First-principles data

* α-cristobalite SiO2(101) with single silanols (one OH per surface Si) at 4.9 per nm², reaction Zn-O-H* + HfCl4 → Zn-O-HfCl3* + HCl (next cycle's ligand exchange; following O-H* + ZnMe2 → O-ZnMe* + CH4 and then O-ZnMe* + H2O → O-Zn(OH)* + CH4; the grafted Zn is bonded to one O and one OH of the surface), 1.63 nm² cell: r²SCAN+rVV10 new Hf-O bond length in the product 1.84 angstrom